Calculated properties

melt-quenched amorphous InGaZnO4 (quench rate 270 K/ps), O atom (bonded to 3 Ga at 1.78 to 1.96 Å), defect-free, quenched sample 7 | DFT-r2SCAN (remark: such values missed their lab check; a learned potential made the glass) | NQCC C_Q for ¹⁷O: 4.76 MHz | electric field gradient asymmetry parameter: 0.58